Simulation summary

| Formula | Space group | Functional | Result |
|---|---|---|---|
| TlI2 | P-1, No. 2 | r2SCAN+rVV10 | lowest optical phonon frequency at Γ 18 cm⁻¹; highest phonon frequency at Γ with the non-analytical term correction 154 cm⁻¹ |
| Zn2GeSiSb4 | I-4, No. 82 | r2SCAN+rVV10 | lowest optical phonon frequency at Γ 55 cm⁻¹; highest phonon frequency at Γ with the non-analytical term correction 338 cm⁻¹ |
| GaCl | Cmcm, No. 63 | r2SCAN+rVV10 | lowest optical phonon frequency at Γ -12 cm⁻¹; highest phonon frequency at Γ with the non-analytical term correction 237 cm⁻¹ |
| ScSeI | Pmmn | r2SCAN+D4 | lowest optical phonon frequency at Γ 52 cm⁻¹; highest phonon frequency at Γ with the non-analytical term correction 308 cm⁻¹ |
| beta-GaS | - | r2SCAN+rVV10 | lowest optical phonon frequency at Γ 23 cm⁻¹; highest phonon frequency at Γ with the non-analytical term correction 366 cm⁻¹; minimum principal static dielectric constant εs,min 5.31 |
| Be2LiKF6 | P1, No. 1 | r2SCAN+rVV10 | lowest optical phonon frequency at Γ 54 cm⁻¹; highest phonon frequency at Γ with the non-analytical term correction 1023 cm⁻¹ |
| SnICl | Pca21, No. 29 | r2SCAN+rVV10 | lowest optical phonon frequency at Γ 30 cm⁻¹; highest phonon frequency at Γ with the non-analytical term correction 258 cm⁻¹; minimum principal static dielectric constant εs,min 14.21 |
| RbBr3 | R-3m | r2SCAN+rVV10 | lowest optical phonon frequency at Γ 60 cm⁻¹; highest phonon frequency at Γ with the non-analytical term correction 239 cm⁻¹ |
| RbPd2Se3 | R-3m | r2SCAN+rVV10 | lowest optical phonon frequency at Γ 46 cm⁻¹; highest phonon frequency at Γ with the non-analytical term correction 250 cm⁻¹ |
| PdNaCsP2 | Cmcm, No. 63 | r2SCAN+rVV10 | lowest optical phonon frequency at Γ 55 cm⁻¹; highest phonon frequency at Γ with the non-analytical term correction 509 cm⁻¹ |
| Pd2AgH2 | I4/mmm | r2SCAN | lowest optical phonon frequency at Γ 76 cm⁻¹; maximum phonon frequency ω_max at the Gamma point (no NAC) 514 cm⁻¹ |
| CsAuSe2 | C2/c | r2SCAN+rVV10 | lowest optical phonon frequency at Γ 21 cm⁻¹; highest phonon frequency at Γ with the non-analytical term correction 265 cm⁻¹ |